single W atom on unsupported monolayer hexagonal BN with one B vacancy at 6% equibiaxial tensile strain, as adsorbed, periodic sheet model with 71 atoms
functional: HSE06+rVV10 on r²SCAN+rVV10 geometries
highest occupied molecular orbital (HOMO) energy with respect to the vacuum on the atom's side of the sheet: -4.59 eV
LUMO energy relative to the vacuum level on the atom's side: -1.99 eV

organosilicate glass (SiCOH) with two methyl groups to three Si (modelled as Si27C18O45H54), reaction Si-O + CH3OH → Si-OCH3 + H-O of one molecule with one Si-O bond, at one 1.62 Å bond picked as typical, with the attacked Si bonded to 4 O, and the leaving O to 2 Si at an angle of 145° to the bond, before the molecule comes
functional: r²SCAN+rVV10
remark: the glass is a bond-switching model
Bader effective charge of the Si being attacked: 3.27 e
atoms-in-molecules (AIM) net charge of the leaving oxygen: -1.64 e

zinc-blende boron monophosphide (#216), Sb(B), [defect] = 1×10²⁰ cm⁻³, q = +2, ignoring scattering from mobile carriers
functional: PBEsol (partly with r²SCAN force constants) + T-matrix and Boltzmann transport
remark: the same calculation in r2SCAN missed its lab check on dopants that give free carriers; from a small supercell, whose images affect the defect strongly
lattice thermal conductivity at room temperature with a boundary scattering length of 20 nm: 26.0 W m-1 K-1
lattice thermal conductivity at room temperature with a boundary scattering length of 100 nm: 56.3 W m-1 K-1
lattice thermal conductivity at room temperature with a boundary scattering length of 1000 nm: 88.8 W m-1 K-1

a Ga dangling bond (backed by two As and one O) with Mg in place of the Ga near the interface of Al2O3 on Ga-terminated GaAs(001), 0.7 Å into the GaAs from interface 1, the upper cation-terminated (001) face of GaAs against Al2O3
functional: HISS
remark: one site in one model; one charge is only metastable; the defect moves or rebonds away from this site; the same calculation in HSE06 missed its lab check
trap energy ET − EV for the +1/0 transition, with respect to the GaAs valence band: -0.09 eV

Ru(0001) surface covered by disordered RuO2 with 3.8 OH/nm² (Ru native-oxide model), butanethiol adsorbed, A = 1.57 nm² per cell
functional: RPBE//r²SCAN+rVV10
remark: not checked against measurements; its electronic state is in doubt; one patch of a glass that a learned potential made
energy of molecular adsorption, with negative values meaning bound: 0.05 eV

gaseous RuEt(CO)2, name: dicarbonyl(ethyl)ruthenium
functional: ωB97M-V without VV10//ωB97X-D3(BJ)
electric dipole moment: 2.86 D

5-atom Au cluster on the hydroxylated α-Al2O3(0001) surface (bridging OH density 15.3 nm⁻²), prior to any reaction with the substrate
functional: r²SCAN+rVV10
remark: this method missed its lab check; a larger cell may hold a lower, longer shape; the flat form isn't level
energy of the heaped or upright form less the flat-lying form: -0.47 eV

amorphous In-Ga mixed oxide with a molar In-to-Ga ratio of 1:5, In atom (bonded to 6 O at 2.05 to 2.36 Å), sample 1, generated by quenching, no defect introduced
functional: HSE06 on r²SCAN geometries
remark: such values missed their lab check, which had only other elements; a learned potential made the glass
¹¹⁵In NQCC (C_Q): 300 MHz

CHCHCHCC on the Si-terminated PtSi(011) surface (axes b < a < c)
functional: optB88-vdW//rev-vdW-DF2
remark: the same calculation in rev-vdW-DF2 missed its lab check; the surface itself rearranges
ΔEf [CH4(g)/H2(g) reference]: 6.78 eV

beta-Si3N4 (P63/m), Si on N's site next to a vacancy of N, on the N site with 3 Si neighbours at a mean 1.74 Å and the N site with 3 Si neighbours at a mean 1.74 Å, net spin 0 μB at charge 0 and 1 μB at charge -1, in a metastable form at charge 0
functional: r²SCAN + one-dimensional multiphonon theory with HSE06 coupling
remark: one charge is never the lowest (negative U); other routes probably dominate; such values missed their lab check badly, and real capture can be far faster
direct NMP hole capture cross section, 300 K, charge state -1: 4.6e-20 cm²

amorphous In-Ga-Zn oxide (In:Ga:Zn = 4:2:3), nearest metal to an H on metal at an O vacancy holding one H (charge -1; with two electrons trapped on metals)
functional: HSE06 ΔSCF on r²SCAN geometries
remark: not checked against measurements; a learned potential made the glass; without the cell's charged background, about 0.2 eV higher per unit of positive charge; most sites may ionize in a larger cell; some sites include a lasting rearrangement of the glass; most sites are probably less stable than at charge +1
site-averaged In 3d CLS (5 In sites, site BE minus mean In BE in the defect-free film): 0.14 eV
ΔEB(In 3d) relative to the In average in the defect-free film (minimum of 5 In sites): -0.32 eV
highest In 3d core-level shift among 5 In sites, relative to the mean In 3d binding energy of the defect-free film: 0.56 eV

amorphous multicomponent oxide with In, Ga and Zn cations in a mole ratio of 1:2:1, In atom (bonded to 6 O; 3.02 Å from the defect) at an O vacancy holding two H (charge +2; as one H on metal and a hydroxyl; the missing O was bonded to 1 Ga and 3 Zn; nearest metals Zn at 1.8 Å, Zn at 1.9 Å, Zn at 2.1 Å, Ga at 2.4 Å and In at 3.4 Å)
functional: r²SCAN
remark: such values missed their lab check, which had only other elements; a learned potential made the glass
¹¹⁵In NQCC (C_Q): 256 MHz
asymmetry parameter of the nuclear quadrupole interaction: 0.32